Computed values

SiS₂, slab model of the (010) surface, ~12 Å thick, outermost S replaced by Se
functional: HSE06
calculated smallest direct gap: 3.297 eV

YAsS4 [P-1], sheet, 2 layers
functional: HSE06+D3
calculated smallest direct gap: 2.722 eV

HgCd₃O₄ [Pmn2₁]
functional: HSE06
calculated smallest direct gap: 0.605 eV

Tl2HgSiSe4 [I-42m], (100) surface, 11.9 Å film
functional: HSE06
calculated smallest direct gap: 1.573 eV